DFT results

Q: What does ωB97X-D3(BJ) give for the saddle point for the gas-phase NbCl₅ + CH₃CH₂OH → Nb(CH₃CH₂O)Cl₄ + HCl protonolysis reaction (singlet reaction channel)?
A: The length of the breaking Nb–Cl bond is 2.72 Å, the Mayer bond index of the breaking Nb···Cl bond is 0.52, the length of the breaking H–O bond is 1.35 Å, the Mayer bond index of the breaking H···O bond is 0.26, the r(Nb–O) for the bond being formed is 1.98 Å and the Mayer bond order between the bond-forming Nb and O atoms is 0.73.

Task: estimate the HSE06 on r2SCAN+rVV10 geometries result for SnS₂ under SnSSe (Se-Sn-S from the bottom), AbC BaC-stacked bilayer (anion positions in capital letters, lowest plane first, strained to remove the lattice mismatch) (remark: not checked against measurements).
Answer: VBM at Γ relative to the vacuum level above -6.777 eV, layer 1 contribution to the VBM (layers counted from the bottom) 0.00 %, layer 2 contribution to the VBM (layers counted from the bottom) 100 %, EC(M) − E_vac,top -5.336 eV, CBM weight on layer 1 from the bottom 87 % and CBM weight on layer 2 from the bottom 13 %